[r²SCAN+rVV10] MgCl2(10-14), ligand transfer Cl* + H(Me2amd) → Me2amd* + HCl (Me2amd = N,N'-dimethylacetamidinate), which hands Me2amd to a top Mg atom (originally bonded to 5 Cl), cell area 1.56 nm² (remark: the saddle may be that of another motion): N-Mg separation at the saddle point (bond formed in the reaction) = 2.05 Å, H-Cl separation at the saddle point (bond formed in the reaction) = 1.31 Å, H-N separation at the saddle point (bond broken in the reaction) = 4.25 Å, Cl-Mg separation at the saddle point (bond broken in the reaction) = 2.83 Å, ν_imag of the transition state (lower bound) = 156 cm-1